{"compound": "α-quartz SiO₂(0001) with a surface F density of 9.7 nm⁻²", "system": "etch step (*O)2SiF2 + HCl(g) → (*O)SiClF2 + *OH (HCl breaking the Si-O back bond), simulation cell of 1.44 nm²", "method": "transition-state theory on rev-vdW-DF2//r²SCAN+rVV10", "remark": "r2SCAN+rVV10 missed its lab check on barriers", "log10 of the rate of crossing the barrier in s⁻¹ (from the gas at 1 Torr, per free site, 25 °C)": -18.2, "log10 of the rate of crossing the barrier in s⁻¹ (from the gas at 1 Torr, per free site, 250 °C)": -9.4, "log10 of the rate of crossing the barrier in s⁻¹ (from the gas at 1 Torr, per free site, 600 °C)": -4.7, "log10 of the rate constant of crossing the barrier in s⁻¹ (from the adsorbed state, 25 °C)": -11.7, "log10 of the rate constant of crossing the barrier in s⁻¹ (from the adsorbed state, 250 °C)": -2.1}
{"compound": "amorphous AlF₃", "system": "ligand transfer F* + SiCl4 → Cl* + SiFCl3, which hands Cl to a top Al atom (originally bonded to 5 F), surface area of 1.39 nm² per cell", "method": "transition-state theory on rev-vdW-DF2//r²SCAN+rVV10", "remark": "r2SCAN+rVV10 missed its lab check on barriers; a higher saddle may lie on the way; one site of one small amorphous model; the barrier may be largely the molecule's release from another site", "log10 of the rate of crossing the barrier in s⁻¹ (from the gas at 1 Torr, per free site, 150 °C)": -5.8, "log10 of the rate of crossing the barrier in s⁻¹ (from the gas at 1 Torr, per free site, 250 °C)": -4.6, "log10 of the rate of crossing the barrier in s⁻¹ (from the gas at 1 Torr, per free site, 350 °C)": -3.7, "log10 of the rate constant of crossing the barrier in s⁻¹ (from the adsorbed state, 150 °C)": -0.7, "log10 of the rate constant of crossing the barrier in s⁻¹ (from the adsorbed state, 250 °C)": 1.7, "log10 of the rate constant of crossing the barrier in s⁻¹ (from the adsorbed state, 350 °C)": 3.2}
{"compound": "Si(100)-(2×1), with one NH2 and one H on each dimer, and every NH2 on the same side of the row", "system": "reaction N-H* + ZrCl4 → N-ZrCl3* + HCl (first ligand exchange), 1.18 nm² cell", "method": "transition-state theory on rev-vdW-DF2//r²SCAN+rVV10", "remark": "r2SCAN+rVV10 missed its lab check on barriers; a higher saddle may lie on the way; the products lie above the transition state", "log10 of the rate of crossing the barrier in s⁻¹ (from the gas at 1 Torr, per free site, 400 °C)": 4.2, "log10 of the rate constant of crossing the barrier in s⁻¹ (from the adsorbed state, 100 °C)": -0.4, "log10 of the rate constant of crossing the barrier in s⁻¹ (from the adsorbed state, 200 °C)": 2.2, "log10 of the rate constant of crossing the barrier in s⁻¹ (from the adsorbed state, 300 °C)": 3.9, "log10 of the rate constant of crossing the barrier in s⁻¹ (from the adsorbed state, 400 °C)": 5.1}
{"compound": "TiN(111), with a full layer of O in the places of the next N, and H on one O in three", "system": "etch step *Ti + *OH + HCl(g) → *Ti-Cl + H2O(g) (HCl turning OH into H2O), 0.93 nm² cell", "method": "transition-state theory on rev-vdW-DF2//r²SCAN+rVV10", "remark": "not checked against measurements; a lower path may exist; a structure isn't fully relaxed; a surface atom is also pulled from its site; the products lie above the transition state", "log10 of the rate of crossing the barrier in s⁻¹ (from the gas at 1 Torr, per free site, 25 °C)": -28.7, "log10 of the rate of crossing the barrier in s⁻¹ (from the gas at 1 Torr, per free site, 250 °C)": -15.1, "log10 of the rate of crossing the barrier in s⁻¹ (from the gas at 1 Torr, per free site, 600 °C)": -7.8, "log10 of the rate constant of crossing the barrier in s⁻¹ (from the adsorbed state, 25 °C)": -27.6, "log10 of the rate constant of crossing the barrier in s⁻¹ (from the adsorbed state, 250 °C)": -10.2, "log10 of the rate constant of crossing the barrier in s⁻¹ (from the adsorbed state, 600 °C)": -1.0}
{"compound": "amorphous Si3N4 with 4.3 F and 4.3 NH per nm²", "system": "etch step (*N)2SiF2 + FNO(g) → (*N)SiF3 + *N(NO) (FNO breaking the Si-N back bond; once the site has reacted with 1 HF), at the Si that starts bonded to F at 1.58, F at 1.58, N at 1.72 and N at 1.74 Å, whose 1.72 Å bond breaks, 1.16 nm² cell", "method": "transition-state theory on rev-vdW-DF2//r²SCAN+rVV10", "remark": "r2SCAN+rVV10 missed its lab check on barriers; a lower path may exist; its edge-sharing tetrahedra may be unusually reactive; one patch of a glass that a learned potential made; one site of one small amorphous model; the surface is metastable, as it has a lower form", "log10 of the rate of crossing the barrier in s⁻¹ (from the gas at 1 Torr, per free site, 25 °C)": -3.9, "log10 of the rate of crossing the barrier in s⁻¹ (from the gas at 1 Torr, per free site, 250 °C)": -1.7, "log10 of the rate of crossing the barrier in s⁻¹ (from the gas at 1 Torr, per free site, 600 °C)": -0.3, "log10 of the rate constant of crossing the barrier in s⁻¹ (from the adsorbed state, 25 °C)": 0.3, "log10 of the rate constant of crossing the barrier in s⁻¹ (from the adsorbed state, 250 °C)": 5.0, "log10 of the rate constant of crossing the barrier in s⁻¹ (from the adsorbed state, 600 °C)": 7.5}
{"compound": "clean Si(001)-(2×1) with a single subsurface Ga dopant atom just under the site", "system": "reaction AsH3(g) → AsH2* + H* (dissociative adsorption) at the two atoms of one dimer (bare Si and bare Si), A = 2.36 nm² per surface cell", "method": "transition-state theory on HSE06-D3(BJ)//r²SCAN+rVV10", "remark": "r2SCAN+rVV10 missed its lab check on barriers", "log10 of the rate of crossing the barrier in s⁻¹ (from the gas at 1 Torr, per free site, 1000 °C)": 4.3}
{"compound": "bare TiO₂ anatase (101)", "system": "etch step CF4(g) → CF3 (on 1 O) + F (on 1 Ti) (CF4 breaking its C-F bond), surface area of 1.16 nm² per cell", "method": "transition-state theory on r²SCAN+rVV10", "remark": "not checked against measurements", "log10 of the rate of crossing the barrier in s⁻¹ (from the gas at 1 Torr, per free site, 25 °C)": -33.0, "log10 of the rate of crossing the barrier in s⁻¹ (from the gas at 1 Torr, per free site, 250 °C)": -17.8, "log10 of the rate of crossing the barrier in s⁻¹ (from the gas at 1 Torr, per free site, 600 °C)": -9.5, "log10 of the rate constant of crossing the barrier in s⁻¹ (from the adsorbed state, 25 °C)": -27.3, "log10 of the rate constant of crossing the barrier in s⁻¹ (from the adsorbed state, 250 °C)": -10.3, "log10 of the rate constant of crossing the barrier in s⁻¹ (from the adsorbed state, 600 °C)": -1.3}
{"compound": "clean GaP(001) with the (2×4) mixed-dimer reconstruction", "system": "reaction AsH3(g) → AsH2* + H* (dissociative adsorption; AsH2 goes to the Ga atom and H to the P atom) at the two atoms of one dimer (bare Ga and bare P), A = 2.36 nm² per surface cell", "method": "transition-state theory on rev-vdW-DF2//r²SCAN+rVV10", "remark": "r2SCAN+rVV10 missed its lab check on barriers", "log10 of the rate of crossing the barrier in s⁻¹ (from the gas at 1 Torr, per free site, 400 °C)": -0.1, "log10 of the rate of crossing the barrier in s⁻¹ (from the gas at 1 Torr, per free site, 550 °C)": 0.5, "log10 of the rate of crossing the barrier in s⁻¹ (from the gas at 1 Torr, per free site, 700 °C)": 0.9, "log10 of the rate constant of crossing the barrier in s⁻¹ (from the adsorbed state, 400 °C)": 7.2, "log10 of the rate constant of crossing the barrier in s⁻¹ (from the adsorbed state, 550 °C)": 8.2, "log10 of the rate constant of crossing the barrier in s⁻¹ (from the adsorbed state, 700 °C)": 8.9}